DFT results

1. ZrPd2Zn (Pmmn): r²SCAN ρ 9.53 g/cm3, energy relative to competing phases -19 meV/atom, crystal binding energy relative to isolated atoms 4.53 eV per atom, total density of states (TDOS) at EF 0.50 per eV per atom
2. Mn(SeO3)2 (Pa-3): r²SCAN ρ 4.36 g/cm3, energy relative to competing phases 8 meV/atom, crystal binding energy relative to isolated atoms 4.01 eV per atom
3. CrBO3 (C2/m): PBE ρ 4.18 g/cm3, energy relative to competing phases 127 meV/atom, crystal binding energy relative to isolated atoms 5.99 eV per atom
4. CePa2O7 (R-3m): r2SCAN+U ρ 8.76 g/cm3
5. LiMg4B3N6 (Im-3m): r²SCAN ρ 2.52 g/cm3, energy relative to competing phases 197 meV/atom, crystal binding energy relative to isolated atoms 4.89 eV per atom
6. CrCoAs (P4/nmm): PBE ρ 7.76 g/cm3, energy relative to competing phases 46 meV/atom, crystal binding energy relative to isolated atoms 4.18 eV per atom, total density of states (TDOS) at EF 0.23 per eV per atom
7. MgThO3 (Pnma): PBE ρ 8.02 g/cm3, energy relative to competing phases 128 meV/atom, crystal binding energy relative to isolated atoms 6.70 eV per atom
8. Tl4Mg2FeCl11 (Amm2): r2SCAN+U+rVV10 ρ 4.54 g/cm3
9. LiHfPd2Sb2 (I-42d): PBE ρ 8.42 g/cm3, crystal binding energy relative to isolated atoms 4.15 eV per atom, total density of states (TDOS) at EF 0.49 per eV per atom
10. Na2Zn2TeO6 (C2221): r²SCAN ρ 4.98 g/cm3, energy relative to competing phases 10 meV/atom, crystal binding energy relative to isolated atoms 3.81 eV per atom
11. RbFeMo2O8 (P-3m1): r2SCAN+U ρ 3.64 g/cm3, energy relative to competing phases -12 meV/atom
12. Zr7Cu2Te2 (Imm2): r²SCAN ρ 7.12 g/cm3, energy relative to competing phases 34 meV/atom, crystal binding energy relative to isolated atoms 5.18 eV per atom, total density of states (TDOS) at EF 0.83 per eV per atom
13. Si2B11O10S7 (P-3): r2SCAN+rVV10 ρ 2.38 g/cm3, crystal binding energy relative to isolated atoms 5.96 eV per atom
14. K2LiNi3O8 (Pm): r2SCAN+U ρ 3.77 g/cm3, energy relative to competing phases 92 meV/atom
15. NaBO2 (Pa-3): PBE ρ 2.00 g/cm3, energy relative to competing phases 185 meV/atom, crystal binding energy relative to isolated atoms 5.47 eV per atom; vs lab value: NaBO2 (R-3c): density = 2.5 g/cm³
16. Sr2AlOsO6 (C2): r2SCAN+rVV10 ρ 7.07 g/cm3, energy relative to competing phases 26 meV/atom, crystal binding energy relative to isolated atoms 6.00 eV per atom
17. Ge2W5As2Te10 (P-6m2): r2SCAN+rVV10 ρ 8.56 g/cm3, energy relative to competing phases 45 meV/atom, crystal binding energy relative to isolated atoms 4.34 eV per atom
18. AlHfO2N (C2/m): r²SCAN ρ 7.12 g/cm3, crystal binding energy relative to isolated atoms 6.96 eV per atom
19. Mg4BeH4(BH4)6 (P-4): r²SCAN ρ 0.61 g/cm3, crystal binding energy relative to isolated atoms 3.12 eV per atom
20. P4S13 (P1): PBE+D3 ρ 1.94 g/cm3
21. ZrNb5B4 (P4/m), no spin: PBE ρ 7.61 g/cm3, crystal binding energy relative to isolated atoms 7.21 eV per atom, total density of states (TDOS) at EF 0.38 per eV per atom
22. MnSO3 (R-3): r2SCAN+U ρ 3.46 g/cm3, energy relative to competing phases 89 meV/atom; vs lab value: MnSO3 (phase not stated): density = 4 g/cm³ (298 K)
23. Te2O5 (P-1): r2SCAN+D4 ρ 5.92 g/cm3; vs lab value: Te2O5 (P21): density = 5.69 g/cm³
24. NaNi3O6 (P-31m): r²SCAN ρ 4.23 g/cm3, energy relative to competing phases 26 meV/atom, crystal binding energy relative to isolated atoms 4.36 eV per atom, total density of states (TDOS) at EF 0.45 per eV per atom
25. NaF3 (R-3m): r²SCAN ρ 2.18 g/cm3, crystal binding energy relative to isolated atoms 2.39 eV per atom
26. Mg5Pd3Bi (P63/mcm): PBE ρ 6.18 g/cm3, energy relative to competing phases 143 meV/atom, crystal binding energy relative to isolated atoms 2.76 eV per atom, total density of states (TDOS) at EF 0.36 per eV per atom
27. CrIr3 (Pm-3m), no spin: PBE ρ 18.90 g/cm3, crystal binding energy relative to isolated atoms 6.71 eV per atom, total density of states (TDOS) at EF 1.12 per eV per atom
28. TlAuSe2 (P4/mbm): r²SCAN ρ 8.36 g/cm3, energy relative to competing phases -20 meV/atom, crystal binding energy relative to isolated atoms 2.92 eV per atom
29. Ba2FeCl6 (Fm-3m): PBE ρ 3.88 g/cm3, energy relative to competing phases 99 meV/atom, crystal binding energy relative to isolated atoms 3.83 eV per atom
30. BeSiO3 (R-3c): r²SCAN ρ 3.88 g/cm3, energy relative to competing phases 268 meV/atom, crystal binding energy relative to isolated atoms 6.14 eV per atom
31. FeNbF6 (P-1): r2SCAN+U ρ 3.82 g/cm3, energy relative to competing phases 2 meV/atom
32. EuHCl (P4/nmm): r²SCAN ρ 5.61 g/cm3, energy relative to competing phases -43 meV/atom, crystal binding energy relative to isolated atoms 3.71 eV per atom